Simulation summary

1. ordered PdSi0.5Ge0.5S3 [Cm]: B3PW91 (remark: doubtful: it includes the strain energy of another functional's geometry) mixing energy relative to PdGeS3 and PdSiS3 in the C2/m structure 0.791 meV per atom